Computed values

We ran PBE0 on Li3Bi (lithium bismuthide) [P63/mmc] (uniaxially strained by -2.4% along [0001], zero transverse strain) and found that its calculated lowest direct bandgap is 2.243 eV.

Experiment gives unstrained Al2O3 (sapphire, R-3c) a band gap of 9.0 eV (300 K). When Al2O3 [R3m] (+2.4% uniaxial strain along [0001], other dimensions held) is calculated with GLLB-SC, the calculated lowest direct bandgap is 7.166 eV.

We ran r2SCAN+D3(BJ) on K2Hg3Ge2S8 [C2] and found that its calculated lowest direct bandgap is 2.318 eV.

We ran PBEsol on vacancy-ordered double perovskite rubidium hexachlorozirconate [Fm-3m] and found that its calculated lowest direct bandgap is 3.590 eV.